{"formula": "baddeleyite-type hafnium(IV) oxide", "case": "(C_O–Ta_Hf) defect complex, charge 0, spin 1/2, on the O site with 4 Hf at a mean 2.20 Å, about C1 symmetry, nucleus: Ta with 6 O at 1.96 to 2.26 Å and 1 C at 2.03 Å, part of the defect, 2.03 Å from the atom with the most spin", "xc": "DD-PBE0 on HSE06 geometries", "remark": "this charge is never the stable one", "Voronoi spin population of the atom [electrons]": -0.008}